Simulation summary

crystal & space group & theory & remark & result \\
\hline
AlV3Nb2 & R-3m, #166 & PET-OMAD-S (machine-learned potential) & - & single-crystal elastic constant C44 70.00 GPa; Voigt-Reuss-Hill Poisson ratio ν_VRH 0.337; longitudinal wave speed cL in a polycrystal 5.898 km s⁻¹; polycrystalline transverse sound velocity 2.923 km s⁻¹; elastic Debye temperature θD 397.2 K \\
Cr2WNb & Fm-3m, #225 & LDA & - & single-crystal elastic constant C44 79.42 GPa; Voigt-Reuss-Hill Poisson ratio ν_VRH 0.328; longitudinal wave speed cL in a polycrystal 5.993 km s⁻¹; polycrystalline transverse sound velocity 3.034 km s⁻¹; elastic Debye temperature θD 424.7 K \\
LiCsSe & P-6m2, #187 & PET-OMAD-S (machine-learned potential) & - & single-crystal elastic constant C44 11.62 GPa; Voigt-Reuss-Hill Poisson ratio ν_VRH 0.252; longitudinal wave speed cL in a polycrystal 3.082 km s⁻¹; polycrystalline transverse sound velocity 1.776 km s⁻¹; elastic Debye temperature θD 189.6 K \\
TaLi3SSe3 & R3m, #160 & MACE-MPA-0+D3(BJ) (machine-learned potential) & - & single-crystal elastic constant C44 12.06 GPa; Voigt-Reuss-Hill Poisson ratio ν_VRH 0.273; longitudinal wave speed cL in a polycrystal 2.555 km s⁻¹; polycrystalline transverse sound velocity 1.427 km s⁻¹; elastic Debye temperature θD 155.0 K \\
Ti2W7 & P-3m1 & MACE-MPA-0 (machine-learned potential) & - & single-crystal elastic constant C44 128.2 GPa; Voigt-Reuss-Hill Poisson ratio ν_VRH 0.322; longitudinal wave speed cL in a polycrystal 5.354 km s⁻¹; polycrystalline transverse sound velocity 2.744 km s⁻¹; elastic Debye temperature θD 362.5 K \\
Cu2La2Sb2N & I4/mmm & PET-OMAD-S (machine-learned potential) & - & single-crystal elastic constant C44 1.84 GPa; Voigt-Reuss-Hill Poisson ratio ν_VRH 0.408 \\
MgRbP & P4/nmm, #129 & PET-OMat-S (machine-learned potential) & - & single-crystal elastic constant C44 13.11 GPa; Voigt-Reuss-Hill Poisson ratio ν_VRH 0.208; longitudinal wave speed cL in a polycrystal 4.095 km s⁻¹; polycrystalline transverse sound velocity 2.486 km s⁻¹; elastic Debye temperature θD 271.1 K \\
Cu2SrTe2 & I4/mmm, #139 & PET-MAD-S 1.6 (machine-learned potential) & doubtful: the cell is unstable against strain in DFT & single-crystal elastic constant C44 1.58 GPa; Voigt-Reuss-Hill Poisson ratio ν_VRH 0.406 \\
GaAl3N2P2 & P3m1 & PBEsol & - & single-crystal elastic constant C44 42.66 GPa; Voigt-Reuss-Hill Poisson ratio ν_VRH 0.303; empirically estimated Vickers hardness 7.826 GPa; longitudinal wave speed cL in a polycrystal 7.484 km s⁻¹; polycrystalline transverse sound velocity 3.980 km s⁻¹; elastic Debye temperature θD 533.7 K \\
Cs2GeCl2I2 & I4/mmm & PET-OMAD-S (machine-learned potential) & - & single-crystal elastic constant C44 1.50 GPa; Voigt-Reuss-Hill Poisson ratio ν_VRH 0.331 \\
CdHg4Zn3Te8 & R3m & PET-OMat-S (machine-learned potential) & - & single-crystal elastic constant C44 14.22 GPa; Voigt-Reuss-Hill Poisson ratio ν_VRH 0.309; longitudinal wave speed cL in a polycrystal 2.958 km s⁻¹; polycrystalline transverse sound velocity 1.555 km s⁻¹; elastic Debye temperature θD 159.7 K \\
GaPd2Ba & R-3m, #166 & SevenNet-l3i5 (machine-learned potential) & - & single-crystal elastic constant C44 11.02 GPa; Voigt-Reuss-Hill Poisson ratio ν_VRH 0.372; longitudinal wave speed cL in a polycrystal 3.347 km s⁻¹; polycrystalline transverse sound velocity 1.511 km s⁻¹; elastic Debye temperature θD 174.6 K \\
NaLiBe2As2 & P-3m1 & PET-OMAD-S (machine-learned potential) & - & single-crystal elastic constant C44 20.68 GPa; Voigt-Reuss-Hill Poisson ratio ν_VRH 0.203; longitudinal wave speed cL in a polycrystal 5.509 km s⁻¹; polycrystalline transverse sound velocity 3.364 km s⁻¹; elastic Debye temperature θD 432.7 K \\
BaNa4As2 & R-3m, #166 & PET-OMat-S+D3(BJ) (machine-learned potential) & - & single-crystal elastic constant C44 16.36 GPa; Voigt-Reuss-Hill Poisson ratio ν_VRH 0.228; longitudinal wave speed cL in a polycrystal 3.993 km s⁻¹; polycrystalline transverse sound velocity 2.371 km s⁻¹; elastic Debye temperature θD 263.6 K \\
CuSc5S8 & F-43m, #216 & PBEsol & - & single-crystal elastic constant C44 31.05 GPa; Voigt-Reuss-Hill Poisson ratio ν_VRH 0.365; longitudinal wave speed cL in a polycrystal 6.024 km s⁻¹; polycrystalline transverse sound velocity 2.776 km s⁻¹; elastic Debye temperature θD 340.4 K \\
InCoPtSc & F-43m, #216 & HSE06 & - & single-crystal elastic constant C44 88.50 GPa; largest local spin magnetic moment μ_spin 1.818 μB; Voigt-Reuss-Hill Poisson ratio ν_VRH 0.291; longitudinal wave speed cL in a polycrystal 4.557 km s⁻¹; polycrystalline transverse sound velocity 2.476 km s⁻¹; elastic Debye temperature θD 320.6 K \\
Pd2LaCaAs2 & P-3m1, #164 & PET-OMat-S (machine-learned potential) & - & single-crystal elastic constant C44 26.60 GPa; Voigt-Reuss-Hill Poisson ratio ν_VRH 0.340; longitudinal wave speed cL in a polycrystal 4.063 km s⁻¹; polycrystalline transverse sound velocity 2.001 km s⁻¹; elastic Debye temperature θD 237.7 K \\
ScPtPdZn & I-4m2 & PET-OMat-S (machine-learned potential) & - & single-crystal elastic constant C44 65.33 GPa; Voigt-Reuss-Hill Poisson ratio ν_VRH 0.344; longitudinal wave speed cL in a polycrystal 4.301 km s⁻¹; polycrystalline transverse sound velocity 2.095 km s⁻¹; elastic Debye temperature θD 277.6 K \\
Ag3Ti5 & P-4m2, #115 & PET-OMat-S (machine-learned potential) & - & single-crystal elastic constant C44 39.86 GPa; Voigt-Reuss-Hill Poisson ratio ν_VRH 0.294; longitudinal wave speed cL in a polycrystal 5.185 km s⁻¹; polycrystalline transverse sound velocity 2.799 km s⁻¹; elastic Debye temperature θD 361.2 K \\
GaBaSiF & P4/nmm, #129 & PET-MAD-S 1.6 (machine-learned potential) & - & single-crystal elastic constant C44 28.28 GPa; Voigt-Reuss-Hill Poisson ratio ν_VRH 0.308; longitudinal wave speed cL in a polycrystal 4.133 km s⁻¹; polycrystalline transverse sound velocity 2.179 km s⁻¹; elastic Debye temperature θD 259.3 K \\
Rh2TaMg & I4/mmm, #139 & PET-OMat-S (machine-learned potential) & - & single-crystal elastic constant C44 85.48 GPa; Voigt-Reuss-Hill Poisson ratio ν_VRH 0.339; longitudinal wave speed cL in a polycrystal 4.994 km s⁻¹; polycrystalline transverse sound velocity 2.467 km s⁻¹; elastic Debye temperature θD 330.3 K \\
YSc2InN4 & I4/mmm & PET-OMAD-S (machine-learned potential) & - & single-crystal elastic constant C44 117.1 GPa; Voigt-Reuss-Hill Poisson ratio ν_VRH 0.237; longitudinal wave speed cL in a polycrystal 7.589 km s⁻¹; polycrystalline transverse sound velocity 4.457 km s⁻¹; elastic Debye temperature θD 636.2 K \\
LuCsTeSe & R3m, #160 & PET-MAD-S 1.6 (machine-learned potential) & - & single-crystal elastic constant C44 20.81 GPa; Voigt-Reuss-Hill Poisson ratio ν_VRH 0.226; longitudinal wave speed cL in a polycrystal 3.231 km s⁻¹; polycrystalline transverse sound velocity 1.923 km s⁻¹; elastic Debye temperature θD 194.9 K \\
Al4P2AsSb & R3m, #160 & PET-OMat-S (machine-learned potential) & - & single-crystal elastic constant C44 30.87 GPa; Voigt-Reuss-Hill Poisson ratio ν_VRH 0.274; empirically estimated Vickers hardness 5.308 GPa; longitudinal wave speed cL in a polycrystal 5.920 km s⁻¹; polycrystalline transverse sound velocity 3.304 km s⁻¹; elastic Debye temperature θD 381.7 K \\